Calculated properties

r2SCAN predicts that the (0001) face of Ni5Pt3 (space group R-3m, No. 166) has an adsorption energy of OH by r2SCAN of 0.73 eV, an adsorption energy of H2O by r2SCAN of -0.52 eV and an adsorption energy of OH less that of H2O by r2SCAN of 1.25 eV.